Computed values

Na3NpI7 [No. 8] | r²SCAN+rVV10 | layer thickness between outermost atomic planes 3.59 angstrom